Pm-3m BaSnO3(100) on Pm-3m CsAu(100), fit 2
functional: r2SCAN+rVV10 with HSE06 band edges
valence-band edge of BaSnO3 above that of CsAu: -1.47 eV
conduction-band edge of BaSnO3 above that of CsAu: 0.0429 eV